formula & space group & method & result \\
\hline
natroxalate (Na$_{2}$C$_{2}$O$_{4}$) & - & DFT-r2SCAN & distance between the nearest carbon and oxygen atoms 1.25 Å; distance between the nearest sodium and oxygen atoms 2.32 Å \\
Ba$_{2}$SrRuO$_{6}$ & I4/m & DFT-r2SCAN & distance between the nearest ruthenium and oxygen atoms 1.90 Å; distance between the nearest strontium and oxygen atoms 2.40 Å; distance between the nearest barium and oxygen atoms 2.77 Å \\
Hg$_{2}$ZnS$_{3}$ & Cmc2$_{1}$ & DFT-r2SCAN & distance between the nearest zinc and sulfur atoms 2.33 Å; distance between the nearest mercury and sulfur atoms 2.56 Å \\
orthoferrite YbFeO$_{3}$ & - & r2SCAN+U & distance between the nearest iron and oxygen atoms 2.00 Å; distance between the nearest ytterbium and oxygen atoms 2.19 Å \\
Sr$_{2}$ZnAsP & Cmc2$_{1}$ & r2SCAN+rVV10 & distance between the nearest zinc and phosphorus atoms 2.47 Å; distance between the nearest zinc and arsenic atoms 2.70 Å; distance between the nearest strontium and phosphorus atoms 2.95 Å \\
La$_{2}$CoInO$_{6}$ & P2$_{1}$/c & r2SCAN+U & distance between the nearest cobalt and oxygen atoms 1.94 Å; distance between the nearest indium and oxygen atoms 2.14 Å; distance between the nearest lanthanum and oxygen atoms 2.40 Å \\
CuInSeS & Cc & DFT-r2SCAN & distance between the nearest copper and sulfur atoms 2.28 Å; distance between the nearest copper and selenium atoms 2.45 Å; distance between the nearest indium and sulfur atoms 2.51 Å \\
KBaAsO4 & Pnma & DFT-r2SCAN & distance between the nearest arsenic and oxygen atoms 1.69 Å; distance between the nearest barium and oxygen atoms 2.68 Å; distance between the nearest potassium and oxygen atoms 2.71 Å \\
Sc$_{3}$IrC$_{4}$ & Immm & DFT-r2SCAN & nearest-neighbour spacing d(C–C) 1.45 Å; distance between the nearest iridium and carbon atoms 2.16 Å; distance between the nearest scandium and carbon atoms 2.33 Å \\
CrSnF$_{4}$ & C2/c & r2SCAN+U & distance between the nearest chromium and fluorine atoms 1.99 Å; distance between the nearest tin and fluorine atoms 2.12 Å \\
BaYSi$_{4}$N$_{7}$ & P6$_{3}$mc & DFT-r2SCAN & distance between the nearest silicon and nitrogen atoms 1.70 Å; distance between the nearest yttrium and nitrogen atoms 2.32 Å; distance between the nearest barium and nitrogen atoms 2.99 Å \\
Ba$_{3}$Zn$_{2}$P$_{4}$ & C2/m & r2SCAN+rVV10 & nearest-neighbour spacing d(P–P) 2.24 Å; distance between the nearest zinc and phosphorus atoms 2.47 Å; distance between the nearest barium and phosphorus atoms 3.12 Å \\
calcium ferrite-type MgAl$_{2}$O$_{4}$ & Pnma & DFT-r2SCAN & distance between the nearest aluminum and oxygen atoms 1.84 Å; distance between the nearest magnesium and oxygen atoms 2.15 Å \\
LiF & - & DFT-r2SCAN & distance between the nearest lithium and fluorine atoms 1.99 Å \\
Ba$_{2}$YWO$_{6}$ & C2/m & r2SCAN+U & distance between the nearest tungsten and oxygen atoms 1.92 Å; distance between the nearest yttrium and oxygen atoms 2.23 Å; distance between the nearest barium and oxygen atoms 2.85 Å \\
CuVO$_{4}$ & Imma & r2SCAN+rVV10 & distance between the nearest vanadium and oxygen atoms 1.66 Å; distance between the nearest copper and oxygen atoms 1.83 Å \\